{"formula": "gallium arsenide", "sg": "No. 216", "case": "ordered Bi-for-As substitution (1 per 8 As sites), cell formula Ga8As7Bi, SG F-43m, charge 0, shear plane (111), shear direction [11-2], other σij = 0", "xc": "r2SCAN", "distance between the Ga-Bi neighbours that the load stretches most (at 38.5% shear strain) [Å]": 2.811}